{"formula": "K4Ag3AuC8", "sg": "#69", "xc": "rMS-RPBEl", "remark": "doubtful: it includes the strain energy of another functional's geometry", "energy of mixing from KAgC2 and KAuC2 in the P42/mmc structure [meV/atom]": -0.261}